Simulation summary

Calculations on the (110) surface of Sc5Ga2Sb (Cmcm) with r2SCAN+rVV10 yield a workfunction of 4.5 eV.
Calculations on hexagonal HfBe$_{2}$(10$\bar{1}$2) surface (P6/mmm, No. 191) with GGA-PBEsol yield a workfunction of 4.0 eV.
Calculations on orthorhombic SrPtIn$_{4}$(010) surface (Cmcm, No. 63) with r2SCAN+rVV10 yield a workfunction of 4.1 eV.
With r²SCAN, we obtain for the (20-1) surface of Sr4Nb5O15 (C2/m) a workfunction of 3.2 eV.